Calculated properties

| Crystal | System | Theory | Remark | Result |
|---|---|---|---|---|
| β-Si₃N₄ | Ta in an interstitial position (Taᵢ), charge +2, spin 3/2, about S6 symmetry, nucleus: Si with 4 N at 1.72 to 1.74 Å, 4.55 Å from the atom with the most spin, mean of 6 alike | DD-PBE0 on HSE06 geometries | the isotropic part lacks core polarization | ²⁹Si isotropic hyperfine coupling constant -0.40 MHz; anisotropic part b of the silicon-29 hyperfine interaction (where A∥ = a + 2b) 0.12 MHz |
| polar Pca2₁ phase of Hf₀.₅Zr₀.₅O₂ with 6.25 cat.% Ti | (111) layer under equibiaxial strain of -3%, one Hf₁₅Zr₁₅Ti₂O₆₄ special quasi-random cell, domain-wall-free polarization reversal through the tetragonal phase | HSE06 on r2SCAN+rVV10 geometries | - | calculated VBM–CBM gap (at the transition state) 4.60 eV |
| O vacancy decorated with 2 H atoms near the amorphous HfO₂/amorphous InGaZnO₄ interface | in the amorphous InGaZnO₄, 2.4 Å away from interface 1 | r²SCAN | one site in one model; includes a wider rearrangement of the stack; not checked against measurements | energy released on binding 2 free H atoms at constant charge +1 5.42 eV; energy released on binding 2 free H atoms at constant charge 0 4.75 eV |
| product complex of the gas-phase abstraction MoH2Cp2 + O → MoHCp2 + OH | triplet state | ωB97X-D3(BJ) | - | ΔS with respect to the free reactants at 298 K and 1 bar -88.9 J/(mol K); length of the additional Mo-O bond between the two reactants 1.97 Å; Mayer bond order of the additional Mo–O bond between the two reactants 1.01; Hirshfeld charge of the first reactant fragment 0.41 e; net spin population (α − β) on the first reactant moiety 1.86 |